Computed values

TiSi3C4 (P3m1, no. 156) was studied in GFN1-xTB (tight binding), where its bulk modulus equals 189 GPa.